Within HSE06, orthorhombic UBC(100) (#63) (7.2-Å-thick slab) (remark: doubtful: it includes the strain energy of another functional's geometry) is found to have a surface energy γ of 2.89 J/m².
Within r2SCAN, trigonal Hf2Ni4ZnIn(10-10) (#164) (10.8-Å-thick slab) is found to have a surface energy γ of 2.30 J/m².
Within EAM (force field), tetragonal Pt3Ni2Au(110) (#123) (7.7-Å-thick slab) is found to have a surface energy γ of 2.06 J/m².
orthorhombic Hf2O(010) (#58) (8.5-Å-thick slab) was studied in r2SCAN, where its surface energy γ equals 2.78 J/m².
The (110) surface of MgZnTe2 (I-42d) (20.0 Å film) was studied in HSE06, where its surface energy γ equals 0.31 J/m².
orthorhombic ordered Sc0.75Al0.25N(001) (#59) (12.3-Å-thick slab) was studied in PET-OMAD-S (machine-learned potential), where its surface energy γ equals 2.65 J/m².
Within LDA, monoclinic Ba2SrTaO6(010) (#12) (6.0-Å-thick slab) (remark: doubtful: it includes the strain energy of another functional's geometry) is found to have a surface energy γ of 0.97 J/m².
orthorhombic AuCu5(010) (#65) (11.0-Å-thick slab) was studied in r2SCAN, where its surface energy γ equals 1.82 J/m².
Within HSE06, NiAs-type TiS(11-20) (11.2-Å-thick slab) (remark: doubtful: it includes the strain energy of another functional's geometry) is found to have a surface energy γ of 1.22 J/m².
Within PBEsol, monoclinic TaAu5(100) (#12) (11.9-Å-thick slab) is found to have a surface energy γ of 1.13 J/m².
hexagonal Cu3Sn(11-20) (#194) (5.5-Å-thick slab) was studied in LDA (remark: doubtful: it includes the strain energy of another functional's geometry), where its surface energy γ equals 1.45 J/m².
The (100) surface of BaFeP (P4/nmm) (17.1 Å film) was studied in PBEsol, where its surface energy γ equals 1.09 J/m².